Simulation summary

## YScO<sub>3</sub> (P6<sub>3</sub>/mmc, no. 194), biaxially strained by +3% in the (0001) plane, cell otherwise fixed
PBE results
average nearest-neighbor distance: 2.151 Å
shortest center-to-vertex distance in the Y coordination polyhedron: 2.356 Å
largest Y–ligand distance in the first coordination shell: 2.356 Å

## WNbCSi (R3m, no. 160), biaxially strained by +3.6% in the (0001) plane, cell otherwise fixed
r2SCAN results
average nearest-neighbor distance: 2.312 Å
shortest center-to-vertex distance in the Si coordination polyhedron: 2.724 Å
largest Si–ligand distance in the first coordination shell: 3.242 Å

## Zr4Se7S, sheet
PBEsol results
average nearest-neighbor distance: 2.616 Å
z<sub>max</sub> − z<sub>min</sub> of the atomic positions: 3.366 Å
a-axis lattice constant: 7.263 Å
average Zr-site bond length (6 nearest neighbors): 2.682 Å

## TiVPbS<sub>6</sub>, two-dimensional structure
PBEsol results
average nearest-neighbor distance: 2.353 Å
z<sub>max</sub> − z<sub>min</sub> of the atomic positions: 3.298 Å
a-axis lattice constant: 3.350 Å
cell length b: 19.04 Å
average Pb-site bond length (6 nearest neighbors): 2.812 Å

## PdPt<sub>2</sub>Ni (Pmmm, no. 47), in the CoPt<sub>2</sub>Ni lattice
PBE results
average nearest-neighbor distance: 2.622 Å
average Pd-site bond length (12 nearest neighbors): 2.688 Å

## CaB<sub>6</sub> (Pm-3m, no. 221), in the LaB<sub>6</sub> lattice
r2SCAN results
average nearest-neighbor distance: 1.875 Å
average Ca-site bond length (24 nearest neighbors): 3.054 Å

## CuTe<sub>2</sub>I, two-dimensional structure
PBEsol results
average nearest-neighbor distance: 2.538 Å
z<sub>max</sub> − z<sub>min</sub> of the atomic positions: 3.371 Å
a-axis lattice constant: 5.210 Å
cell length b: 8.322 Å
average I-site bond length (2 nearest neighbors): 2.598 Å

## TaNbO5 (Pmm2), +2.25% shear strain between [100] and [001]
r2SCAN results
average nearest-neighbor distance: 1.878 Å
shortest center-to-vertex distance in the Ta coordination polyhedron: 1.848 Å
largest Ta–ligand distance in the first coordination shell: 2.198 Å

## Ta<sub>2</sub>NbMoC<sub>4</sub> (Cm, no. 8), biaxially strained by +2.4% in the (001) plane, cell otherwise fixed
PBE results
average nearest-neighbor distance: 2.215 Å
shortest center-to-vertex distance in the C coordination polyhedron: 2.197 Å
largest C–ligand distance in the first coordination shell: 2.344 Å

## CaSn (Cmcm, no. 63), uniaxial ε_[001] = +2%, ε<sub>⊥</sub> = 0
PBE results
average nearest-neighbor distance: 3.127 Å
shortest center-to-vertex distance in the Ca coordination polyhedron: 3.275 Å
largest Ca–ligand distance in the first coordination shell: 3.818 Å

## ZrS<sub>2</sub>, two-dimensional structure, uniaxial strain of +1.2% in the sheet plane, transverse to the shortest primitive vector
PBEsol results
average nearest-neighbor distance: 2.550 Å
z<sub>max</sub> − z<sub>min</sub> of the atomic positions: 2.881 Å
shortest center-to-vertex distance in the S coordination polyhedron: 2.550 Å
largest S–ligand distance in the first coordination shell: 2.560 Å
in-plane strain perpendicular to the loading direction: -0.219 %

## HfMoCo2Si2 (Pmn21), on the lattice of TiMoCo2Si2
PBE results
average nearest-neighbor distance: 2.358 Å
average Hf-site bond length (11 nearest neighbors): 2.711 Å

## InGaNBi (P3m1, no. 156), under +2.25% shear between [11-20] and [1-100]
rev-vdW-DF2 results
average nearest-neighbor distance: 2.247 Å
shortest center-to-vertex distance in the Ga coordination polyhedron: 1.927 Å
largest Ga–ligand distance in the first coordination shell: 1.927 Å

## CoCu (Pmm2, no. 25), biaxially strained by +1.5% in the (001) plane, cell otherwise fixed
PBEsol results
average nearest-neighbor distance: 2.453 Å
shortest center-to-vertex distance in the Cu coordination polyhedron: 2.431 Å
largest Cu–ligand distance in the first coordination shell: 2.562 Å

## GaBNAs (P-6m2, no. 187), in the AlBNAs lattice
PBE+D3(BJ) results
average nearest-neighbor distance: 1.879 Å
average Ga-site bond length (3 nearest neighbors): 1.879 Å

## ordered Sn<sub>0.25</sub>Si<sub>0.25</sub>Ge<sub>0.5</sub> (R3m, no. 160), biaxially strained by +3% in the (0001) plane, cell otherwise fixed
PBE results
average nearest-neighbor distance: 2.534 Å
shortest center-to-vertex distance in the Si coordination polyhedron: 2.442 Å
largest Si–ligand distance in the first coordination shell: 2.588 Å